First-principles data

r2SCAN meta-GGA predicts that CaInNSr (Cmcm, orthorhombic) has a states at the Fermi level of 0.28 per eV per atom.

r2SCAN+rVV10 predicts that AsBrF$_6$Hg (P1, triclinic) has a mean Bader charge (Hg) of 1.02 e, a mean Bader charge (As) of 3.25 e, a mean Bader charge (Br) of -0.15 e and a mean Bader charge (F) of -0.69 e.

r2SCAN meta-GGA gives BFO$_3$Pb$_2$ (P6$_3$/m, hexagonal) a bulk over shear modulus of 1.74, a longitudinal sound speed of 2.84 km/s, a transverse sound speed of 1.62 km/s, a mean sound speed of 1.80 km/s, a Debye temperature of 213 K and a minimum lattice thermal conductivity of 0.53 W/(m K).

r2SCAN meta-GGA gives Nb6CrRu (I4/mmm) (remark: metallic, and in good metals electrons carry most of the heat) a bulk over shear modulus of 2.84, a longitudinal sound speed of 5.79 km/s, a transverse sound speed of 2.84 km/s, a mean sound speed of 3.19 km/s, a Debye temperature of 372 K and a minimum lattice thermal conductivity of 0.98 W/(m K).

r2SCAN meta-GGA predicts that AuIn$_3$Rh$_2$Y$_3$ (P$\bar{6}$2m, hexagonal) has a volume of 21.7 Å³ per atom.

r2SCAN+rVV10 shifted to the HSE06 gap predicts that GeRb$_4$Se$_6$Sn (P1, triclinic) has a refractive index at 589 nm (at 14° from a) of 2.14, a refractive index at 589 nm (at 32° from c) of 2.27 and a refractive index at 589 nm (nearly perpendicular to the ac plane) of 2.27.

r2SCAN meta-GGA predicts that MnPd7 (Cmmm) has a states at the Fermi level of 0.88 per eV per atom.

r2SCAN meta-GGA predicts that Cu$_2$GeNiS$_4$ (C2, monoclinic) has an elastic constant (C44) of 56.2 GPa, an elastic constant (C55) of 30.3 GPa, an elastic constant (C66) of 47.1 GPa, an elastic constant (C15) of -11.0 GPa, an elastic constant (C25) of -2.6 GPa and an elastic constant (C35) of 8.9 GPa.